{"compound": "gaseous Ru(EtCp)Et(CO)", "system": "name: carbonyl(ethyl)(ethylcyclopentadienyl)ruthenium", "method": "ωB97M-V//ωB97X-D3(BJ)", "Ru(4d) character of the attached electron's orbital in the anion's rearranged structure [%]": 59, "C(2p) character of the attached electron's orbital in the anion's rearranged structure [%]": 31, "square root of the mean-square radius of the rearranged anion's excess-electron orbital [Å]": 1.8}